Mg2Co2Ga (P4/mbm) by r²SCAN -> nearest neighbours (Co–Co) 2.22 Å, nearest neighbours (Co–Ga) 2.36 Å, nearest neighbours (Mg–Co) 2.69 Å
Cu₂F₈NaYb (I422, #97) by r²SCAN -> nearest neighbours (Cu–F) 1.89 Å, nearest neighbours (Yb–F) 2.24 Å, nearest neighbours (Na–F) 2.38 Å
C₁₁H₁₄N₄O₇ (P1̄, #2) by r²SCAN+rVV10 -> nearest neighbours (H–N) 1.02 Å, nearest neighbours (C–H) 1.08 Å, nearest neighbours (O–N) 1.22 Å, nearest neighbours (C–O) 1.24 Å, nearest neighbours (C–C) 1.37 Å
C₂STi₄Zn (P6̄m2, #187) by r²SCAN -> nearest neighbours (Ti–C) 2.11 Å, nearest neighbours (Ti–S) 2.48 Å, nearest neighbours (Ti–Zn) 2.87 Å
FrRbAu4P2 (I-4m2) by r²SCAN+rVV10 -> nearest neighbours (Au–P) 2.32 Å, nearest neighbours (Rb–Au) 3.79 Å, nearest neighbours (Fr–Au) 3.82 Å
AgGa₁₀La₂ (I4/mmm, #139) by r²SCAN -> nearest neighbours (Ga–Ga) 2.45 Å, nearest neighbours (Ag–Ga) 2.63 Å, nearest neighbours (La–Ga) 3.32 Å
HgRbSnTe₃ (Cmcm, #63) by r²SCAN+rVV10 -> nearest neighbours (Hg–Te) 2.78 Å, nearest neighbours (Sn–Te) 3.08 Å, nearest neighbours (Rb–Te) 3.70 Å
EuMgRb₂Sb₂ (P4̄m2, #115) by r²SCAN+rVV10 -> nearest neighbours (Eu–Sb) 3.11 Å, nearest neighbours (Mg–Sb) 3.11 Å, nearest neighbours (Rb–Sb) 3.75 Å